Calculated properties

Task: estimate the r2SCAN+rVV10 result for γ-calcium orthogermanate.
Answer: ΔH<sub>f</sub> -2.85 eV/atom

Q: What does DFT (PBEsol) give for the (100) surface plane of Sc<sub>6</sub>CP<sub>2</sub> in P2<sub>1</sub>/c, #14?
A: The specific surface energy is 1.33 J/m².